According to HSE06, Na5BO4 in No. 23 has a theoretical min. direct gap of 3.96 eV.

At the r²SCAN+U level, Fe3Mo5O12 in No. 1 shows a theoretical min. direct gap of 1.30 eV.

At the HSE06 level, zinc(II) oxide (ZnO) in No. 216 shows a theoretical min. direct gap of 2.40 eV. Experiment gives it a band gap of 3.27 eV (zinc blende).

At the HSE06 level, NaBaB11C in No. 44 shows a theoretical min. direct gap of 1.07 eV.

At the HSE06 level, KBa4B3N6 in No. 229 shows a theoretical min. direct gap of 3.67 eV.

At the HSE06 level, cubic potassium cesium antimonide shows a theoretical min. direct gap of 1.62 eV. In experiments on it, the band gap is 1.0 eV.

According to HSE06, LiAlW2N4 in No. 164 has a theoretical min. direct gap of 1.35 eV.

According to HSE06, Li2B3O4N in No. 36 has a theoretical min. direct gap of 8.21 eV.